Simulation summary

Crystal & Space group & System & Method & Remark & Result \\
\hline
monoclinic ordered Ta0.5Nb0.5Al2 & No. 3 & - & revPBE & doubtful: it includes the strain energy of another functional's geometry & formation energy -0.2 eV/atom \\
trigonal HfZrTaN3 & No. 164 & - & revPBE & doubtful: it includes the strain energy of another functional's geometry & formation energy -1.3 eV/atom \\
cubic AgNi2Al & No. 216 & under 12 GPa pressure & optB88-vdW & - & calculated band gap 0.0 eV \\
orthorhombic TaVN2 & No. 25 & - & PBE & - & density 10.92 g/cm³; mean distance to the nearest neighbour 2.147 Å; lattice constant a 2.791 Å; lattice constant b 2.872 Å; lattice constant c 4.928 Å; mean distance from the V site to its 6 nearest neighbours 2.143 Å \\